{"compound": "alpha-Al2O3", "system": "sodium at the aluminum position (Na(Al)), charge -1, spin 1/2, about C1 symmetry, nucleus: Al with 6 O at 1.81 to 2.04 Å, 1.88 Å from the atom with the most spin", "method": "DD-PBE0 on HSE06 geometries", "²⁷Al quadrupolar coupling constant [MHz]": -4.66, "Voronoi atomic spin population ρ [electrons]": -0.009}